Simulation summary

compound & theory & K0 [GPa] & measured \\
\hline
rock salt cadmium oxide & PBE & 126 & bulk modulus 140 GPa \\